rhombohedral YSc2Al2N5 (space group No. 160) by PBE -> computed minimum direct energy gap 1.138 eV
Hf2SSe3, sheet by PBE -> computed minimum direct energy gap 0.726 eV
trigonal Mg6S3Te2Se (space group No. 157) by PBEsol -> computed minimum direct energy gap 1.827 eV
rhombohedral InAlO3 (space group No. 155) by LDA -> computed minimum direct energy gap 2.843 eV
In2GaAlSe6 (space group Cm) by PBE+D3(BJ) -> computed minimum direct energy gap 0.699 eV
Ba2ZnTeO6 (space group Fm-3m) by MS2 -> computed minimum direct energy gap 1.103 eV
ZrSeS (space group P3m1) by r2SCAN -> computed minimum direct energy gap 1.531 eV
trigonal MgZn3Se4 (space group No. 156), +4.5% (0001) biaxial strain by LDA -> computed minimum direct energy gap 1.016 eV